Calculated properties

orthorhombic InAlPSb (space group Pmm2), -3% uniaxial strain parallel to [001] by GW (G₀W₀@LDA) => calculated min. direct gap 0.632 eV
SiGe (space group P3m1) by PBE => lowest zone-center optical phonon frequency (negative if imaginary) 70.46 cm⁻¹